DFT results

Q: What does r2SCAN meta-GGA give for GaAlAs$_2$ (P3m1) ((0001) plane strained biaxially by +1%)?
A: The strain normal to the (0001) plane is -0.376 %.

Task: estimate the r2SCAN meta-GGA result for wurtzite MgSe ((0001) plane strained biaxially by +2%).
Answer: strain normal to the (0001) plane -1.870 %

Task: estimate the DFT (PBEsol) result for ScAuO$_2$ (P6$_3$/mmc) ((0001) plane strained biaxially by +1%).
Answer: strain normal to the (0001) plane -0.611 %

Q: What does r2SCAN meta-GGA give for SnGe3 (R3m) (+0.5% biaxial strain in the (0001) plane)?
A: The strain normal to the (0001) plane is -0.200 %.

Task: estimate the DFT (PBEsol) result for In2GaN3 (P-3m1) (+1% biaxial strain in the (0001) plane).
Answer: strain normal to the (0001) plane -0.496 %

Q: What does r2SCAN meta-GGA give for Ti$_5$In (P-62m) ((0001) plane strained biaxially by -1%)?
A: The strain normal to the (0001) plane is 0.627 %.

Task: estimate the r2SCAN+D3(BJ) result for Pt$_3$SeS$_3$Te$_2$ (P3m1) ((0001) plane strained biaxially by -1.2%).
Answer: strain normal to the (0001) plane 2.852 %

Q: What does r2SCAN meta-GGA give for Al$_4$P$_2$AsSb (R3m) ((0001) plane strained biaxially by +3%)?
A: The strain normal to the (0001) plane is -1.384 %.

Q: What does r2SCAN meta-GGA give for PdNi$_2$Ge$_4$ (R-3m) ((0001) plane strained biaxially by +1.5%)?
A: The strain normal to the (0001) plane is -0.873 %.

Q: What does r2SCAN meta-GGA give for InAl$_3$N$_3$As (R3m) ((0001) plane strained biaxially by +1.5%)?
A: The strain normal to the (0001) plane is -0.895 %.

Task: estimate the r2SCAN meta-GGA result for CdIn$_2$SiO$_6$ (R3) ((0001) plane strained biaxially by +2.25%).
Answer: strain normal to the (0001) plane -1.839 %

Task: estimate the r2SCAN meta-GGA result for GeC (P-6m2) ((0001) plane strained biaxially by -1%).
Answer: strain normal to the (0001) plane 0.167 %

Q: What does r2SCAN meta-GGA give for NaRuF₆ (R3̄, No. 148) (-0.5% biaxial strain in the (0001) plane)?
A: The strain normal to the (0001) plane is 0.382 %.

Task: estimate the r2SCAN meta-GGA result for ScInN$_2$ (R-3m) ((0001) plane strained biaxially by +2.4%).
Answer: strain normal to the (0001) plane -1.243 %

Q: What does HSE06 hybrid DFT give for SrBiAsO6 (P312) (-1.2% biaxial strain in the (0001) plane)?
A: The strain normal to the (0001) plane is 1.067 %.

Task: estimate the r2SCAN meta-GGA result for In$_4$As$_3$Sb (R3m) ((0001) plane strained biaxially by -1%).
Answer: strain normal to the (0001) plane 0.594 %

Task: estimate the r2SCAN+D3(BJ) result for SnS$_2$ (R-3m) ((0001) plane strained biaxially by +1.6%).
Answer: strain normal to the (0001) plane -1.248 %

Q: What does r2SCAN meta-GGA give for PdAuIn$_2$ (P-3m1) ((0001) plane strained biaxially by +1.5%)?
A: The strain normal to the (0001) plane is -1.045 %.

Q: What does HSE06 hybrid DFT give for MgCd4Se5 (R3m) (-1.2% biaxial strain in the (0001) plane)?
A: The strain normal to the (0001) plane is 1.008 %.

Q: What does r2SCAN meta-GGA give for SnGe (P-3m1) ((0001) plane strained biaxially by +0.8%)?
A: The strain normal to the (0001) plane is -0.409 %.

Task: estimate the r2SCAN+D3(BJ) result for In$_3$GaSe$_2$S$_2$ (R3m) ((0001) plane strained biaxially by +1%).
Answer: strain normal to the (0001) plane -0.710 %

Task: estimate the HSE06 hybrid DFT result for GeS$_2$ (P3$_1$21) ((0001) plane strained biaxially by +1.5%).
Answer: strain normal to the (0001) plane -0.433 %

Task: estimate the r2SCAN meta-GGA result for La2Ni3Ge (P-6m2) (-1% biaxial strain in the (0001) plane).
Answer: strain normal to the (0001) plane 0.979 %

Task: estimate the HSE06+D3 result for TeS$_2$ (R-3m) ((0001) plane strained biaxially by -1%).
Answer: strain normal to the (0001) plane 0.628 %

Q: What does r2SCAN meta-GGA give for Pb$_3$SnSe$_3$Te (R3m) ((0001) plane strained biaxially by -1%)?
A: The strain normal to the (0001) plane is 1.332 %.

Task: estimate the r2SCAN meta-GGA result for CaZn$_3$SeTe$_3$ (R3m) ((0001) plane strained biaxially by -0.8%).
Answer: strain normal to the (0001) plane 0.529 %

Q: What does r2SCAN meta-GGA give for Ga$_2$PAs (P3m1) ((0001) plane strained biaxially by -1%)?
A: The strain normal to the (0001) plane is 0.355 %.

Task: estimate the r2SCAN meta-GGA result for MgSn$_4$Se$_5$ (R-3m) ((0001) plane strained biaxially by +1%).
Answer: strain normal to the (0001) plane -0.969 %

Q: What does r2SCAN meta-GGA give for hexagonal Pd$_2$Ge ((0001) plane strained biaxially by -2%)?
A: The strain normal to the (0001) plane is 3.457 %.

Q: What does DFT (PBEsol) give for CsNdS$_2$ (P6$_3$/mmc) ((0001) plane strained biaxially by -3%)?
A: The strain normal to the (0001) plane is 1.963 %.

Task: estimate the r2SCAN meta-GGA result for MgZn2S3 (P3m1) (-0.5% biaxial strain in the (0001) plane).
Answer: strain normal to the (0001) plane 0.334 %

Task: estimate the r2SCAN meta-GGA result for Al$_5$C$_3$N (P6$_3$mc) ((0001) plane strained biaxially by +2%).
Answer: strain normal to the (0001) plane -0.613 %